Computed values

orthoferrite EuFeO3 by r2SCAN+U shifted to the HSE06 gap → RI (long-wavelength limit) 2.39, electronic dielectric constant 5.72, RI at 589 nm 2.73, long-wavelength birefringence 0.046, birefringence value (Δn) at λ = 589 nm 0.119, direct-transition absorption onset at α = 1 × 10⁴ cm⁻¹ 2.47 eV
KAg2AlF6 (R-3) by r2SCAN shifted to the HSE06 gap → RI (long-wavelength limit) 1.52, electronic dielectric constant 2.30, RI at 589 nm 1.53, long-wavelength birefringence 0.004, birefringence value (Δn) at λ = 589 nm 0.004, constringence 69
intermetallic RuRh (P-3m1, no. 164) by DFT-r2SCAN → absorption cross section per unit volume of a small sphere in water from 400 to 700 nm 5.9 μm²/μm³, absorption cross section per unit volume of a small sphere in water from 700 to 1350 nm 2.3 μm²/μm³
BaCu4TiO(PO4)4 (P4212, no. 90) by r2SCAN+U → formation energy from the elements -2.28 eV per atom